Simulation summary

crystal  symmetry  case  functional  remark  result
sapphire (aluminium oxide)  -  defect pair of a Zr-for-Al substitution and a Ca-for-Al substitution (Zr(Al)–Ca(Al)), charge -1, spin 1/2, about C3 symmetry, nucleus: O with 3 Al at 1.82 to 1.97 Å and 1 Zr at 2.08 Å, 2.08 Å from the atom with the most spin, mean of 3 alike  r2SCAN on HSE06 geometries  -  net spin on the atom (in its Voronoi cell) 0.037 electrons
In₂O₃ glass  -  reaction In-O + HCl → In-Cl + H-O of one molecule with one In-O bond, min. found across such bonds  r2SCAN on r2SCAN+rVV10 geometries  the same calculation in r2SCAN+rVV10 missed its lab check on reaction energies; a learned potential made the glass; the search is unsure in glasses with a metal; the attacked bond doesn't fully break  reaction energy (from the free gas and the empty glass, negative if favourable) -0.26 eV
substitutional Rh at the Ta site 4.2 Å below the Si-terminated TaSi₂(10-12) surface  -  -  RPBE on rescaled rev-vdW-DF2 geometries  the same calculation in rev-vdW-DF2 missed its lab check on pure metals  substitution energy (Rh taken from solid Rh, Ta returned to solid Ta) 0.85 eV
HfS₂ (P-3m1) with N replacing 2.08% of the S atoms, i.e. 6.2×10²⁰ N atoms per cm³  -  bulk layered host at its undoped r2SCAN+rVV10 lattice constants, regularly spaced neutral dopants, without spin-orbit effects  LAK on r2SCAN+rVV10 geometries  not checked against measurements  Fermi level below the valence band edge 0.118 eV; Fermi level below the conduction band edge 1.825 eV
In-Zn-O in the amorphous phase (In:Zn at. ratio 1:5)  -  O atom (bonded to 4 Zn; 3.36 Å from the defect) at an O vacancy with one H 2.2 Å away (charge -1; as H on metal; the missing O was bonded to 4 Zn; the metals nearest to the vacant site are Zn at 1.6 Å, Zn at 1.6 Å, Zn at 1.9 Å, Zn at 2.3 Å and Zn at 3.4 Å)  LAK on r2SCAN geometries  such values missed their lab check; a learned potential made the glass; it may ionize in a larger cell; metals trap two of the electrons, and in HSE06 such forms are almost never as stable as charge +1  quadrupole coupling C_Q of ¹⁷O -1.59 MHz
NiSi(010) (clean surface, Pnma indexing, b = shortest axis)  -  surface Ni atom (bonded to 6 Si, and to Co of the adsorbate; 1.4 Å below the adsorbate-free surface's top heavy atom) beside intact adsorbed CoCp(CO)2, coverage 0.89 × 10¹⁴ cm⁻²  r2SCAN ΔSCF on r2SCAN+rVV10 geometries  its lab check passed, but had no case like this; the thin slab distorts; the surface is metastable, as it has a lower form; partly dissociated, with a bond stretched by over 18%  core-level Ni 2p3/2 binding-energy shift (relative to the substrate's own line) -0.32 eV; final-state (screening) part of the Ni 2p3/2 shift (relative to the substrate's own line) -0.08 eV
wurtzite AlN  P63mc  Zn on Al's site next to a vacancy of Al, net spin 2 μB at charge 0 and 3 μB at charge -1  HSE06  the spin is unsure; may be a broken-symmetry spin state  transition level above valence band (0/-1) 1.55 eV; transition level below conduction band (0/-1) 4.05 eV
a parallel bilayer of MoSi2N4 in AbBcBbA BcCaCcB stacking  -  at +4% biaxial strain, sites lettered from the bottom, anions in capitals  HSE06 on r2SCAN+rVV10 geometries  not checked against measurements  valence band maximum relative to the vacuum above (at Γ) -5.389 eV; share of the valence band maximum on layer 1 from the bottom 97 %; share of the valence band maximum on layer 2 from the bottom 3 %; conduction band minimum relative to the vacuum above (at K) -4.090 eV; share of the conduction band minimum on layer 1 from the bottom 0.00 %; share of the conduction band minimum on layer 2 from the bottom 100 %
amorphous In-Ga oxide (In:Ga = 1:1)  -  O atom (bonded to 1 In and 2 Ga at 1.83 to 2.09 Å), defect-free, quenched sample 8  r2SCAN with semicore states  such values missed their lab check; a learned potential made the glass  quadrupole coupling C_Q of ¹⁷O 5.75 MHz
In-Ga-O in the amorphous phase (In:Ga at. ratio 1:2)  -  O atom (bonded to 1 In and 2 Ga; 3.95 Å from the defect) at interstitial H (charge -1; as a hydroxyl; nearest metals In at 2.5 Å, In at 2.5 Å, In at 2.5 Å, Ga at 2.9 Å and Ga at 3.1 Å)  HSE06 on r2SCAN geometries  such values missed their lab check; a learned potential made the glass; metals trap two of the electrons, and in HSE06 such forms are almost never as stable as charge +1; includes a lasting rearrangement of the glass  quadrupole coupling C_Q of ¹⁷O 4.38 MHz
Ga interstitial near the amorphous Al₂O₃/amorphous InGaZn₄O₇ interface  -  a-Al₂O₃, 0.2 Å from interface 1, bonding 4 O (charge +3) / 3 O + 2 Zn (charge +1)  HSE06  one site in one model; this method missed its lab check  isotropic Ga-69 hyperfine coupling of the atom with the most spin (charge state +2) 2593.8 MHz
the gas-phase dissociation ZrCl3(hfac) → ZrCl3 + hfac  -  hfac: hexafluoroacetylacetonato  ωB97M-V//ωB97X-D3(BJ)  not checked against measurements  bond dissociation energy at 0 K 5.06 eV
amorphous Ga-Zn oxide (Ga:Zn = 5:1)  -  O atom (bonded to 3 Ga; 3.47 Å from the defect) at an O vacancy holding one H (charge +1; as H on metal; the missing O was bonded to 3 Ga; nearest metals Ga at 1.7 Å, Ga at 2.7 Å, Ga at 2.8 Å, Ga at 3.1 Å and Ga at 3.4 Å)  r2SCAN  such values missed their lab check; a learned potential made the glass  quadrupole coupling C_Q of ¹⁷O 4.75 MHz; field-gradient asymmetry η 0.53
aqueous cleavage of the Ge-O bond of Ge(OH)F₂-OSiH₃ (a cluster model of SiGe's oxide) by H₂O₂ with its O-O bond intact  -  3 additional explicit H₂O, etchant at 1 mol L⁻¹, associative reaction path  r2SCAN-D4/SMD//B3LYP-D4  this method missed its lab check; in ωB97M-V/SMD it lies below a neighboring minimum, so is no barrier from that side  Gibbs energy of the second transition state relative to the separated reactants (H transfer, 25 °C) -6.8 kJ/mol
SiO₂ film on Si₃N₄  -  N atom (bonded to 3 Si at 1.75 to 1.76 Å; 4.8 Å from the defect's centre; 5.0 Å into the amorphous Si3N4 from the other interface) at an N vacancy (charge -3; 6.2 Å into the amorphous Si3N4 from the interface) in a stack  PBEsol ΔSCF on HSE06 geometries  atoms' shifts narrowly missed their lab check; one small model of the interface; not converged with the cell's size  core-level N 1s binding-energy shift (relative to the same atom without the defect) -1.26 eV; initial-state part of the N 1s shift (relative to the same atom without the defect) -1.29 eV; final-state (screening) part of the N 1s shift (relative to the same atom without the defect) 0.03 eV
Zr(C2H4)Cp2Cl adsorbed on Al-terminated D023-ZrAl3(110)  -  -  rev-vdW-DF2  -  net Bader charge on the adsorbate -0.85 e; work function change on adsorption (one adsorbate per 2.45 nm²) -0.48 eV; highest harmonic wavenumber of the adsorbate 3162 cm-1
gas-phase silylation reaction Ta(CH₃O)₅ + Si₂H₆ → Ta(CH₃O)₄(SiH₃) + SiH₃OCH₃  -  -  ωB97M-V//ωB97X-D3(BJ)  not checked against measurements  activation enthalpy at 298 K (from separated reactants, singlet path) 75.1 kJ/mol
bare Ta(110)  -  reaction GaMe3 → GaMe2* + Me* (dissociative adsorption), 1.23 nm² cell  r2SCAN+rVV10  -  Ga-C distance at the transition state (a bond that the reaction breaks) 2.41 Å; lower bound on the transition state's imaginary frequency 95 cm-1
pristine Si₀.₅Ge₀.₅(100) in the p(2×2) asymmetric-dimer configuration  -  one impact of a neutral 35 eV Ar atom, 0° incidence, aimed 0.1 Å from the midpoint of the widest opening between the uppermost atoms, line of flight 0.51 Å from a Ge atom lying 2.9 Å beneath the top and 1.52 Å from another Ge atom lying 4.3 Å beneath the top, T_slab = 0 K, depths below the topmost host atom (negative above)  r2SCAN molecular dynamics  one trajectory, not a mean  kinetic energy of the slab (at 196.3 fs) 4.93 eV; kinetic energy of the slab (at 448.3 fs) 5.84 eV
Si₂Cl₆ adsorbed on a silicon-terminated Mo₃Si(110) slab precovered with 5.9 bromine atoms per nm²  -  1.35 nm² surface supercell  r2SCAN+rVV10//rev-vdW-DF2  the same calculation in rev-vdW-DF2 missed its lab check on clean surfaces  adsorption energy (negative if bound) -0.47 eV
anatase titania  -  defect pair of a N-for-O substitution and a N-for-O substitution (N(O)–N(O)), charge +1, spin 1/2, about Cs symmetry, nucleus: N with 1 N at 1.31 Å and 2 Ti at 1.90 to 1.93 Å, part of the defect, 1.31 Å from the atom with the most spin  HSE06  this charge is never the stable one  isotropic ¹⁴N hyperfine coupling a 11.3 MHz; axial ¹⁴N hyperfine coupling b (A∥ = a + 2b) 16.8 MHz; quadrupole coupling eQVzz/h of ¹⁴N -2.79 MHz; field-gradient asymmetry η 0.49; net spin on the atom (in its Voronoi cell) 0.325 electrons; net s spin on the atom (in its PAW sphere) 0.008 electrons
hydroxylated (101) face of α-cristobalite SiO₂ with 4.9 OH nm⁻² present as single silanols  -  band of the O-H stretch of weakly hydrogen-bonded OH bonded to Hf (one mode per cell) at the reacting site after the step O-Hf(C5H5)(NMe2)(OH)* + H2O → O-Hf(C5H5)(OH)2* + HNMe2 (earlier: HfCp(NMe2)3 binds at O-H and loses NMe2 as HNMe2, then H2O replaces the grafted group's NMe2 with OH, releasing HNMe2), 1.6 nm² supercell  PBEsol  such values missed their lab check in r2SCAN+rVV10; the product may have lower forms  harmonic wavenumber 3512 cm-1
non-crystalline In–Ga–Zn oxide with [In]:[Ga]:[Zn] = 1:4:1  -  O atom (bonded to 2 Ga and 1 Zn; 3.35 Å from the defect) at an O vacancy (charge 0; the missing O was bonded to 1 In, 2 Ga and 1 Zn; nearest metals Ga at 1.5 Å, Zn at 1.7 Å, Ga at 2.3 Å, In at 2.3 Å and Ga at 3.5 Å)  r2SCAN  such values missed their lab check; a learned potential made the glass  quadrupole coupling C_Q of ¹⁷O 4.32 MHz; field-gradient asymmetry η 0.75
β-Si3N4(0001) with 6.0 NH2 and 6.0 NH per nm²  -  band of the symmetric N-H stretch of weakly hydrogen-bonded NH2 bonded to Si (one mode per cell) at the reacting site after the step N-H* + N-Hf(NH2)3* → (N)2Hf(NH2)2* + NH3 (earlier: HfCl4 binds at N-H and loses Cl as HCl, then NH3 replaces the grafted group's Cl with NH2, releasing HCl (three times)), 1.5 nm² cell  r2SCAN+rVV10  such values missed their lab check in r2SCAN+rVV10; the product may have lower forms  harmonic wavenumber 3511 cm-1; harmonic wavenumber with D in place of H 2538 cm-1
Au diffusion along the coincidence interface of Cu(111) with Si-terminated 3C-SiC(111)  -  matched at 13:9 surface cells, rotated by 13.9°, SiC strained by -1.4% and -1.4%  r2SCAN  this method missed its lab check; an idealized interface  activation energy including any defect formation (along [-101]) 1.81 eV; activation energy including any defect formation (along [1-21]) 1.81 eV; activation energy in the easiest direction minus the bulk's 0.02 eV; activation energy in the easiest direction minus the bulk's, plus the segregation energy -0.38 eV
ordered Hf₀.₅Zr₀.₅O₂  Pc  defect pair of a Ti-for-Hf substitution and an Al-for-Zr substitution (Ti(Hf)–Al(Zr)), atomically ordered alloy, global-minimum geometry for each charge state q  DD-r2SCAN  the pair may not be bound; not checked against measurements  relaxation volume (charge -3, Fermi level at the valence band top) 2.9 Å³; relaxation volume (charge -3, Fermi level at the conduction band bottom) -3.6 Å³
non-crystalline In–Ga–Zn oxide with [In]:[Ga]:[Zn] = 2:1:3  -  O atom (bonded to 1 In, 1 Ga and 2 Zn at 1.92 to 2.17 Å), quenched, defect-free, sample ID 6  r2SCAN with semicore states  such values missed their lab check; a learned potential made the glass  quadrupole coupling C_Q of ¹⁷O -2.43 MHz
bare C54-phase TiSi₂(001)  -  surface Ti atom (bonded to 8 Si, and to O and C of the adsorbate; 0.1 Å above the adsorbate-free surface's top heavy atom) beside reacted Co(CO)3(NO) (split into C3CoO3 (on Si and Ti), N (on Si and Ti) and O (on Si and Ti)), coverage 0.64 × 10¹⁴ cm⁻²  RPBE ΔSCF on r2SCAN+rVV10 geometries  its lab check passed, but had no case like this; the thin slab distorts; the surface is metastable, as it has a lower form; other products may be lower  core-level Ti 2p3/2 binding-energy shift (relative to the substrate's own line) 0.64 eV
V_Ge near the interface of HfO₂ over SiO₂ on Si₀.₇₅Ge₀.₂₅(001) biaxially strained to Si  -  4.5 Å into the Si0.75Ge0.25 from interface 4, the lower (001) face of Si0.75Ge0.25 against SiO2, at a site bonded to 1 Ge + 3 Si, Fermi level at the VBM of Si0.75Ge0.25, against Ge  HISS  one site in one model; not converged with the cell's size; not checked against measurements  formation energy (charge +2) 4.26 eV
Al₃Hf  I4/mmm  freestanding 1.11 nm (001) film, D022-ordered, 5-monolayer slab, Al termination at both surfaces  RPBE on rescaled r2SCAN geometries  not checked against measurements  excess energy over the bulk crystal (0 K, surplus atoms referred to Al metal) 0.231 eV/atom; excess energy per nominal surface area (0 K, surplus atoms referred to Al metal) 1.17 J/m²
the gas-phase ion-pair formation e⁻ + MoCl3(NMe2) → MoCl3⁻ + NMe2⁺ (rearranged) + e⁻  -  -  CCSD(T)//ωB97X-D3(BJ)  not checked against measurements  thermochemical threshold energy at 0 K 6.23 eV
wolfram  Pm-3n  A15-type, sheared along [110] on the (001) plane, remaining stresses relaxed to zero  r2SCAN  the structure may change to another form before the highest stress; past the first instability in r2SCAN  distance between the W-W neighbours that the load stretches most (at 29.8% shear strain) 3.130 Å; distance between the W-W neighbours that the load stretches most (at 31.5% shear strain) 3.144 Å; distance between the W-W neighbours that the load stretches most (at 35% shear strain) 3.181 Å; distance between the W-W neighbours that the load stretches most (at 38.5% shear strain) 3.234 Å; distance between the W-W neighbours that the load stretches most (at 42% shear strain) 3.310 Å; distance between the W-W neighbours that the load stretches most (at 43.8% shear strain) 3.359 Å